First-principles data

With r2SCAN, we obtain for YbAuIn (P-62m) an electrons per atom (filled shells, In 5s) of 1.1, a band centre from the Fermi level (filled shells, In 5s) of -5.83 eV, an electrons per atom (filled shells, In 5p) of 2.2 and a band centre from the Fermi level (filled shells, In 5p) of -2.76 eV.

Calculations on IrLaCa2Ba (P4/mmm) with r2SCAN yield an electrons per atom (filled shells, Ir 5d) of 8.4 and a band centre from the Fermi level (filled shells, Ir 5d) of -2.24 eV.

With r2SCAN, we obtain for InAu3Pd3 (R-3m) an electrons per atom (filled shells, In 5p) of 1.9 and a band centre from the Fermi level (filled shells, In 5p) of -3.82 eV.

With r2SCAN+rVV10, we obtain for NbRbOCl4 (C2) an electrons per atom (filled shells, Cl 3p) of 5.4 and a band centre from the valence band top (filled shells, Cl 3p) of -1.24 eV.